PBE+D3(BJ) gives Ta2W2O11 (space group R-3m) a shear modulus (Hill average) of 25.89 GPa, a Young's modulus (Hill average) of 66.63 GPa, an elastic constant C11 of 151.1 GPa, an elastic constant C12 of 70.12 GPa, an elastic constant C13 of 27.77 GPa and an elastic constant C33 of 39.67 GPa.
PET-OMAD-S (machine-learned potential) gives ordered Sc0.6In0.4N (space group Immm) a shear modulus (Hill average) of 113.6 GPa, a Young's modulus (Hill average) of 283.9 GPa, a Poisson's ratio (Hill average) of 0.249, a longitudinal speed of sound in a polycrystal of 7.433 km/s, a transverse speed of sound in a polycrystal of 4.294 km/s and an elastic Debye temperature of 624.9 K.
PET-MAD-S 1.6 (machine-learned potential) predicts that Li4BaP2 (space group I41/amd) has a shear modulus (Hill average) of 12.33 GPa, a Young's modulus (Hill average) of 32.42 GPa, an elastic constant C11 of 69.41 GPa, an elastic constant C12 of 2.56 GPa, an elastic constant C13 of 12.01 GPa and an elastic constant C33 of 71.94 GPa.
PET-OMAD-S (machine-learned potential) gives HfTa2Si6 (space group C222) a shear modulus (Hill average) of 116.1 GPa, a Young's modulus (Hill average) of 281.8 GPa, a Poisson's ratio (Hill average) of 0.214, a longitudinal speed of sound in a polycrystal of 5.999 km/s, a transverse speed of sound in a polycrystal of 3.620 km/s and an elastic Debye temperature of 485.7 K.